GGA-PBEsol gives monoclinic Mg4CdSe2Te3 [C2/m, No. 12] (at 1.5 gigapascals) a calculated minimum vertical band gap of 0.558 eV.
SevenNet-l3i5 (machine-learned potential) gives rhombohedral RuLiO3 [R-3, No. 148] an atomic volume of 11.0 A^3/atom.
r²SCAN gives monoclinic GaScY6N8 [P2/m, No. 10] an atomic volume of 13.6 A^3/atom.
GGA-PBEsol predicts that rhombohedral AgCa2LiCl6 [R3, No. 146] (at 2 gigapascals) has an atomic volume of 22.5 A^3/atom.
PBEsol+SOC gives tetragonal InRh2Fe [P4/mmm, No. 123] an electronic density of states near the Fermi level (within about 0.2 eV) of 0.839 states/eV per atom, a highest spin magnetic moment among all atomic sites of 3.164 Bohr magnetons and a maximum on-site orbital magnetic moment (absolute value) of 0.052 Bohr magnetons.
r2SCAN+D3(BJ)-ATM predicts that tetragonal HfSn2O4 [P42/mbc, No. 135] (remark: without LO-TO splitting) has a highest-frequency Γ mode without LO–TO splitting of 665 cm⁻¹.
GGA-PBEsol gives NaLiWO4 [I-4] a formation enthalpy of -2.16 eV/atom.
SCAN predicts that AsTe [Fm-3m] has an electronic density of states near the Fermi level (within about 0.2 eV) of 0.484 states/eV per atom and an average Fermi velocity of 16.28 10⁵ m/s.
PBEsol+D3 gives hexagonal nitrogen [P63/mmc, No. 194] (remark: doubtful) a hole effective mass m_h* harmonically averaged over directions of 3.378 m0.
OFR2 gives Hg2SeTe [R3m] an atomic volume of 31.9 A^3/atom.
LDA gives cubic RuLu [Pm-3m, No. 221] an electronic density of states near the Fermi level (within about 0.2 eV) of 1.002 states/eV per atom and an average Fermi velocity of 5.092 10⁵ m/s.
HSE predicts that tetragonal Li2IrMg [I4/mmm, No. 139] has an atomic volume of 14.5 A^3/atom.
GGA-PBEsol gives SnGe12Pb3 [Pm] a formation enthalpy of 0.13 eV/atom.
r2SCAN+D3(BJ)-ATM predicts that tetragonal CuSr5 [P4/mmm, No. 123] has an atomic volume of 44.1 A^3/atom.
r²SCAN predicts that tetragonal RuTa5Ge2 [P-4m2, No. 115] has a formation enthalpy of -0.29 eV/atom.
TPSS gives CaAgO2 [P4/mmm] an electronic density of states near the Fermi level (within about 0.2 eV) of 0.335 states/eV per atom and an average Fermi velocity of 5.568 10⁵ m/s.
GGA-PBEsol gives monoclinic Ga2Mn2Y2Si [C2/m, No. 12] a formation enthalpy of -0.39 eV/atom.
GGA-PBEsol predicts that V3Cr5 [P4/mmm] (-1% biaxial strain in the (110) plane) has an atomic volume of 11.7 A^3/atom.
r²SCAN predicts that monoclinic Ni3Si4 [C2/m, No. 12] has a shortest bond length from Ni to its first coordination sphere of 2.275 Å and a first-shell Ni bond distance (max.) of 2.485 Å.
r²SCAN predicts that CaCdCu4O6 [Pmm2] (+0.5% biaxial strain in the (001) plane) has a first-shell O bond distance (max.) of 2.030 Å and a perpendicular strain ε_⊥ along the (001) normal of -0.621 %.
GGA-PBEsol gives monoclinic Mo2As2P [Cm, No. 8] an electronic density of states near the Fermi level (within about 0.4 eV) of 0.276 states/eV per atom and a total energy with respect to the Imm2 configuration with 30% unlike-atom pairs of -29.75 meV per atom.
r2SCAN+D4 predicts that C4H11NO2 [P21/c] has a hole effective mass m_h* harmonically averaged over directions of 1.673 m0.
r2SCAN+rVV10 predicts that tetragonal SnTiBa2S6 [P4mm, No. 99] (remark: doubtful: it includes the strain energy of another functional's geometry) has a formation enthalpy of -1.59 eV/atom.
rev-vdW-DF2 predicts that triclinic InHO [P-1, No. 2] has a calculated minimum vertical band gap of 0.695 eV.